[HSE06+D3] AgI2O6 (P2_1/c): calculated smallest valence-to-conduction band separation at the same k-point = 2.34 eV, calculated density = 4.81 g/cm3